compound  space group  functional  result
LiBa2B5O10  P2_1/m  HSE06 hybrid DFT  electronic dielectric constant 2.73; refractive index n 1.65; Δn 0.035; reflectance R (hν < Eg) 0.061; electronic part of the polarisability (αel) 18.3 Å³ per formula unit
Ba7MnFe6F34  C2/m  r²SCAN+U and HSE06  electronic dielectric constant 2.37; ionic permittivity 8.82; refractive index n 1.54; Δn 0.009; reflectance R (hν < Eg) 0.045; electronic part of the polarisability (αel) 54.9 Å³ per formula unit
Hf3O3N2  Cm  HSE06 hybrid DFT  electronic dielectric constant 4.70; refractive index n 2.17; Δn 0.054; reflectance R (hν < Eg) 0.136; electronic part of the polarisability (αel) 14.7 Å³ per formula unit
sodium zinc pyrophosphate  P4_2/mnm  HSE06 hybrid DFT  electronic dielectric constant 2.35; refractive index n 1.53; Δn 0.064; reflectance R (hν < Eg) 0.044; electronic part of the polarisability (αel) 11.3 Å³ per formula unit